DFT results

monoclinic Mg2GaAlIn2O8 (space group Cm, #8) was studied in RS-DDH, where its calculated electronic band gap equals 4.3 eV.

Within HSE06+D3, rhombohedral SrTl2O2 (space group R-3m, #166) is found to have a calculated minimum direct band gap of 2.632 eV.

A (110)-oriented surface of tetragonal ZrTiCoPd (space group P4mm, #99) (4.2 Å film) was studied in HISS (remark: doubtful: it includes the strain energy of another functional's geometry), where its γ_surf equals 1.7 J/m2.

A sheet of rhombohedral BiSbTe3 (space group R3m, #160) (1 layer) was studied in rev-vdW-DF2, where its calculated minimum direct band gap equals 1.029 eV.

Ga_Au in monoclinic Zr6NbAu (space group C2/m, #12) (1 in 4) was studied in DFT-PBEsol, where its density of states N(E) averaged over approximately EF ± 0.4 eV equals 1.196 states/eV per atom.

Within DFT (r2SCAN), neutral Mg_Ga (site 1 of 2) in triclinic MgGa2Se2Te2 (space group P1, #1) (35-atom cell, from the pure elements) is found to have a formation energy E_f of -0.1 eV.

A (110)-oriented surface of tetragonal Zr4CoAg (space group P4/mmm, #123) (4.5 Å film) was studied in DFT-PBEsol, where its density of states N(E) averaged over approximately EF ± 0.2 eV equals 1.155 states/eV per atom and its maximum atom-resolved spin moment equals 0.000 Bohr magnetons.

A (001)-oriented surface of monoclinic Ti2Ta2C3 (space group C2/m, #12) (5.2 Å film) was studied in hybrid DFT (HSE06), where its workfunction equals 3.3 eV.